Calculated properties

Calculations on TiSn2SSe5 in P3m1 with rVV10 yield a GH of 18.46 GPa, a Young's modulus E in the Hill approximation of 47.20 GPa, an elastic stiffness constant C11 of 100.8 GPa, an elastic stiffness constant C12 of 28.52 GPa, an elastic stiffness constant C13 of 17.64 GPa and an elastic stiffness constant C33 of 35.49 GPa.

Calculations on Ca2GeO4 in Pbam with rigid-ion Morse (force field) yield a GH of 75.99 GPa, a Young's modulus E in the Hill approximation of 195.6 GPa, a polycrystalline Poisson's ratio ν (Hill average) of 0.287, a longitudinal wave velocity of the polycrystalline aggregate of 7.695 km s⁻¹, a transverse sound velocity vt of the polycrystalline aggregate of 4.208 km s⁻¹ and a Debye temperature (elastic) of 610.5 K.

Calculations on RuRh5 in Cmmm with MACE-MPA-0 (machine-learned potential) yield a GH of 159.1 GPa, a Young's modulus E in the Hill approximation of 406.3 GPa, a polycrystalline Poisson's ratio ν (Hill average) of 0.277, a longitudinal wave velocity of the polycrystalline aggregate of 6.535 km s⁻¹, a transverse sound velocity vt of the polycrystalline aggregate of 3.631 km s⁻¹ and a Debye temperature (elastic) of 498.1 K.

With PET-OMat-S (machine-learned potential), we obtain for LaHfCu2 in P4/mmm a GH of 26.08 GPa, a Young's modulus E in the Hill approximation of 70.31 GPa, an elastic stiffness constant C11 of 99.20 GPa, an elastic stiffness constant C12 of 64.88 GPa, an elastic stiffness constant C13 of 61.81 GPa and an elastic stiffness constant C33 of 120.7 GPa.

With PET-OMAD-S (machine-learned potential), we obtain for MgAg2SnS4 in I-4 a GH of 16.20 GPa, a Young's modulus E in the Hill approximation of 44.41 GPa, an elastic stiffness constant C11 of 69.66 GPa, an elastic stiffness constant C12 of 52.01 GPa, an elastic stiffness constant C13 of 50.33 GPa and an elastic stiffness constant C33 of 70.18 GPa.

Calculations on Y2ScAlN4 in R3m with PET-OMAD-S (machine-learned potential) yield a GH of 114.7 GPa, a Young's modulus E in the Hill approximation of 285.3 GPa, an elastic stiffness constant C11 of 340.9 GPa, an elastic stiffness constant C12 of 124.5 GPa, an elastic stiffness constant C13 of 87.37 GPa and an elastic stiffness constant C33 of 391.2 GPa.

Calculations on Nb3VNi8 in Immm with PET-OMat-S (machine-learned potential) yield a GH of 53.18 GPa, a Young's modulus E in the Hill approximation of 146.2 GPa, a maximum phonon frequency at Γ (simulation cell) of 256.9 1/cm, a polycrystalline Poisson's ratio ν (Hill average) of 0.374, a longitudinal wave velocity of the polycrystalline aggregate of 5.556 km s⁻¹ and a transverse sound velocity vt of the polycrystalline aggregate of 2.491 km s⁻¹.

With PET-MAD-S 1.6+D3(BJ) (machine-learned potential), we obtain for KClF2 in C2/m (remark: doubtful: it relaxed to a cell whose proportions differ from the given one's by over 8%) a GH of 8.93 GPa, a Young's modulus E in the Hill approximation of 23.26 GPa, a polycrystalline Poisson's ratio ν (Hill average) of 0.302, a longitudinal wave velocity of the polycrystalline aggregate of 3.695 km s⁻¹, a transverse sound velocity vt of the polycrystalline aggregate of 1.969 km s⁻¹ and a Debye temperature (elastic) of 240.2 K.

Calculations on ZrTi3Ag2Cu2 in I4mm with PET-OMat-S (machine-learned potential) yield a GH of 44.80 GPa, a Young's modulus E in the Hill approximation of 118.6 GPa, a maximum phonon frequency at Γ (simulation cell) of 274.5 1/cm, a formation energy referenced to the P4mm phases of Ti2AgCu and Zr2AgCu of 18.07 meV/atom, a polycrystalline Poisson's ratio ν (Hill average) of 0.324 and a longitudinal wave velocity of the polycrystalline aggregate of 4.878 km s⁻¹.

Calculations on Ti3VC2N2 in Cmmm with GFN1-xTB (tight binding) yield a GH of 128.4 GPa, a Young's modulus E in the Hill approximation of 329.0 GPa, a polycrystalline Poisson's ratio ν (Hill average) of 0.281, a longitudinal wave velocity of the polycrystalline aggregate of 8.559 km s⁻¹, a transverse sound velocity vt of the polycrystalline aggregate of 4.724 km s⁻¹ and a Debye temperature (elastic) of 756.5 K.

With GGA-PBEsol, we obtain for InAl2SbAs2 in P3m1 a GH of 30.65 GPa, a Young's modulus E in the Hill approximation of 78.39 GPa, an elastic stiffness constant C11 of 105.0 GPa, an elastic stiffness constant C12 of 38.28 GPa and an elastic stiffness constant C13 of 32.76 GPa.

Calculations on gallium arsenate (GaAsO4) in C2221 with r²SCAN yield a GH of 21.43 GPa, a Young's modulus E in the Hill approximation of 46.66 GPa, a polycrystalline Poisson's ratio ν (Hill average) of 0.089, a longitudinal wave velocity of the polycrystalline aggregate of 3.493 km s⁻¹ and a transverse sound velocity vt of the polycrystalline aggregate of 2.347 km s⁻¹.

Calculations on Mg2Cu3Ge in R-3m with PET-OMat-S (machine-learned potential) yield a GH of 47.17 GPa, a Young's modulus E in the Hill approximation of 119.9 GPa, an elastic stiffness constant C11 of 148.1 GPa, an elastic stiffness constant C12 of 51.22 GPa, an elastic stiffness constant C13 of 53.78 GPa and an elastic stiffness constant C33 of 172.4 GPa.

With PET-MAD-S 1.6+D3(BJ) (machine-learned potential), we obtain for HgAlSI in P3m1 a GH of 11.73 GPa, a Young's modulus E in the Hill approximation of 30.19 GPa, an elastic stiffness constant C11 of 70.86 GPa, an elastic stiffness constant C12 of 22.95 GPa, an elastic stiffness constant C13 of 6.65 GPa and an elastic stiffness constant C33 of 27.36 GPa.

With GGA-PBEsol, we obtain for AlB4N5 in Imm2 a GH of 266.8 GPa, a Young's modulus E in the Hill approximation of 630.6 GPa, a polycrystalline Poisson's ratio ν (Hill average) of 0.182, a HV (empirical estimate) of 40.29 GPa and a longitudinal wave velocity of the polycrystalline aggregate of 14.04 km s⁻¹.

With MACE-MPA-0 (machine-learned potential), we obtain for Ta4WRu3 in P4/mmm a GH of 62.18 GPa, a Young's modulus E in the Hill approximation of 171.7 GPa, an elastic stiffness constant C11 of 294.5 GPa, an elastic stiffness constant C12 of 223.9 GPa, an elastic stiffness constant C13 of 191.5 GPa and an elastic stiffness constant C33 of 352.2 GPa.

With PET-OMAD-S (machine-learned potential), we obtain for ordered Ta0.5Nb0.5SiC2 in P3m1 a GH of 71.77 GPa, a Young's modulus E in the Hill approximation of 192.4 GPa, an elastic stiffness constant C11 of 335.2 GPa, an elastic stiffness constant C12 of 111.4 GPa, an elastic stiffness constant C13 of 139.2 GPa and an elastic stiffness constant C33 of 366.5 GPa.

Calculations on BeCd3Se2Te2 in Cmm2 with r²SCAN yield a GH of 19.11 GPa, a Young's modulus E in the Hill approximation of 50.89 GPa, a polycrystalline Poisson's ratio ν (Hill average) of 0.331, a longitudinal wave velocity of the polycrystalline aggregate of 3.701 km s⁻¹ and a transverse sound velocity vt of the polycrystalline aggregate of 1.860 km s⁻¹.

Calculations on NbS2IBr in P-1 with rVV10 yield a GH of 13.07 GPa, a Young's modulus E in the Hill approximation of 33.41 GPa and a polycrystalline Poisson's ratio ν (Hill average) of 0.278.

Calculations on TaAgAl in I4mm with PET-OMat-S (machine-learned potential) yield a GH of 48.09 GPa, a Young's modulus E in the Hill approximation of 128.7 GPa, an elastic stiffness constant C11 of 246.9 GPa, an elastic stiffness constant C12 of 46.15 GPa, an elastic stiffness constant C13 of 115.4 GPa and an elastic stiffness constant C33 of 149.6 GPa.

With PET-MAD-S 1.6 (machine-learned potential), we obtain for ordered CuGaSeTe0.5S0.5 in C2 a GH of 28.52 GPa, a Young's modulus E in the Hill approximation of 74.34 GPa, a maximum phonon frequency at Γ (simulation cell) of 305.9 1/cm, a formation energy referenced to the I212121 phases of CuGaSeTe and CuGaSeS of 6.300 meV/atom, a polycrystalline Poisson's ratio ν (Hill average) of 0.303 and a longitudinal wave velocity of the polycrystalline aggregate of 4.307 km s⁻¹.

With PET-OMAD-S (machine-learned potential), we obtain for Nb2MoAu in P4/mmm a GH of 62.46 GPa, a Young's modulus E in the Hill approximation of 169.5 GPa, an elastic stiffness constant C11 of 276.4 GPa, an elastic stiffness constant C12 of 166.3 GPa, an elastic stiffness constant C13 of 162.4 GPa and an elastic stiffness constant C33 of 246.3 GPa.

Calculations on CdHg4Se3Te2 in Imm2 with PET-OMat-S (machine-learned potential) yield a GH of 13.95 GPa, a Young's modulus E in the Hill approximation of 37.20 GPa, a polycrystalline Poisson's ratio ν (Hill average) of 0.333, a longitudinal wave velocity of the polycrystalline aggregate of 2.811 km s⁻¹, a transverse sound velocity vt of the polycrystalline aggregate of 1.405 km s⁻¹ and a Debye temperature (elastic) of 146.2 K.

Calculations on SrIn2P2 in R-3m with GGA-PBEsol yield a GH of 35.20 GPa, a Young's modulus E in the Hill approximation of 87.33 GPa, an elastic stiffness constant C11 of 110.9 GPa, an elastic stiffness constant C12 of 25.90 GPa and an elastic stiffness constant C13 of 31.98 GPa.